BiSn2Ba [P4/mmm]
functional: r²SCAN+rVV10
volume: 31.4 Å^3/atom